{"compound": "Sr3Sc2O5Te", "space_group": "P4/mmm", "method": "r2SCAN", "hole effective mass in the ab plane [m0]": 0.46}
{"compound": "Cs3RbRe2O8", "space_group": "C2/m", "method": "r2SCAN", "hole effective mass along b [m0]": 5.9}